DFT results

r2SCAN run on monoclinic WMoSiGe3 (space group Cm), +1% strain along [100], no Poisson relaxation (remark: without LO-TO splitting) finished: top zone-centre optical mode = 344 cm^-1
HSE06 run on Cd2ZrN2 (space group P-3m1) (remark: without LO-TO splitting) finished: top zone-centre optical mode = 598 cm^-1
r2SCAN run on RbAlTe2 (space group C2/c) (remark: without LO-TO splitting) finished: top zone-centre optical mode = 358 cm^-1
PET-OMat-S (machine-learned potential) run on trigonal Al8N5P3 (space group P3m1) (remark: without LO-TO splitting) finished: top zone-centre optical mode = 774 cm^-1
r2SCAN run on cubic Ni4N, +1.2% isotropic strain within the (001) plane (remark: without LO-TO splitting) finished: top zone-centre optical mode = 639 cm^-1
r2SCAN run on cubic Ca2AuP (space group Fm-3m) (remark: without LO-TO splitting) finished: top zone-centre optical mode = 198 cm^-1
r2SCAN+D3(BJ) run on orthorhombic RbLiCl2 (space group Cmcm) (remark: without LO-TO splitting) finished: top zone-centre optical mode = 392 cm^-1
r2SCAN run on orthorhombic TiIr (space group Cmmm), -0.75% isotropic strain within the (001) plane (remark: without LO-TO splitting) finished: top zone-centre optical mode = 314 cm^-1
SevenNet-0 (machine-learned potential) run on cubic YAlF6 (space group Fm-3m) (remark: without LO-TO splitting) finished: top zone-centre optical mode = 629 cm^-1
PBEsol run on TaNbVN3 (space group P-6) (remark: without LO-TO splitting) finished: top zone-centre optical mode = 708 cm^-1
MACE-MPA-0 (machine-learned potential) run on tetragonal SrNiRuGe2 (space group I-4m2), ε_biax = +3% in the (001) plane, all other strains zero (remark: without LO-TO splitting) finished: top zone-centre optical mode = 226 cm^-1
PET-OMat-S+D3(BJ) (machine-learned potential) run on orthorhombic K2Li2HfTe4 (space group C222) (remark: without LO-TO splitting) finished: top zone-centre optical mode = 388 cm^-1